Crystal & Symmetry & System & Method & Remark & Paramagnetic PF (DMFT, 600 K) [μW/(cm K²)] & κ_el (DMFT, PM phase, T = 600 K) [W/(m·K)] \\
\hline
Mg2MnPd3Te3 & Imm2, #44 & double counting: fixed, bands: r2scan, kelvin: 600 & r2SCAN+DMFT at 600 K with no U on the anions and a fixed double counting & with mostly assumed scattering & 4.5 & 2.1 \\
FePd6 & C2/m & - & r2SCAN+DMFT at 600 K with a fixed double counting & with mostly assumed scattering & 4.9 & 25.6 \\
Ba2Sr2NiCrOs2O12 & R-3m & double counting: following, bands: r2scan, kelvin: 600 & r2SCAN+DMFT at 600 K & with mostly assumed scattering & 0.9 & 6.1 \\
Na4Ca4Mn8Sn3Sb5 & P4mm, #99 & double counting: following, bands: r2scan, kelvin: 600 & r2SCAN+DMFT at 600 K & with mostly assumed scattering & 2.4 & 2.7 \\